| crystal | symmetry | case | theory | remark | result |
|---|---|---|---|---|---|
| hydroxyl-terminated α-Al₂O₃(0001) at a bridging OH coverage of 15.3 nm⁻² | - | C atom (in a molecule with no bond to the surface; bonded to 3 H and N; one of 2 alike) of intact adsorbed SiMe3(NMe2), surface coverage 0.73 nm⁻² | r²SCAN on r²SCAN+rVV10 geometries | - | Bader charge on C in the ground state 0.35 e; C Bader charge (core-hole state, incl. hole charge) -0.78 e; number of electrons gained by the adsorbate on core-hole formation from Bader analysis, which overestimates the charge transfer 0.07 |
| 4H-silicon carbide | P6₃mc, #186 | phosphorus-aluminum pair (P_Si–Al_Si), 4H structure, charge state 0, at the silicon site coordinated by 4 carbon atoms at 1.88 to 1.89 Å | r2SCAN | - | QTAIM charge of a single C atom 1.1 Å away from the defect centre -2.55 e; mean Bader charge on 2 C atoms at 2.4 Å from the defect centre -2.47 e; mean Bader charge on 2 C atoms at 2.5 Å from the defect centre -2.78 e; mean Bader charge on 4 Si atoms at 2.7 Å from the defect centre 2.74 e; QTAIM charge of a single C atom 3.2 Å away from the defect centre -2.49 e; QTAIM charge of a single C atom 3.3 Å away from the defect centre -2.78 e |
| hydroxylated (-111) face of monoclinic-phase HfO₂ bearing 2.3 terminal and 2.3 bridging OH groups per square nanometer | - | C atom (bonded to 2 H, C and Ru) of intact adsorbed RuCpEt(CO)2, surface coverage 0.76 nm⁻² | r²SCAN on r²SCAN+rVV10 geometries | - | Bader charge on C in the ground state -0.12 e; C Bader charge (core-hole state, incl. hole charge) -1.06 e; number of electrons gained by the adsorbate on core-hole formation from Bader analysis, which overestimates the charge transfer 0.11 |
| α-cristobalite SiO2(101) with 4.9 OCH3 per nm² | - | C atom (in C2H6N; bonded to 3 H and N; one of 2 alike) of reacted SiMe3(NMe2) (split into C3H9Si (on O) and C3H9N (with CH3 from the slab, with no bond to the surface)), coverage 0.61 per nm² | r²SCAN on r²SCAN+rVV10 geometries | other products may be lower | Bader charge on C in the ground state 0.37 e; C Bader charge (core-hole state, incl. hole charge) -0.78 e; number of electrons gained by the adsorbate on core-hole formation from Bader analysis, which overestimates the charge transfer 0.17; range (max − min) of C 1s shifts over like atoms in the initial-state approximation 0.16 eV |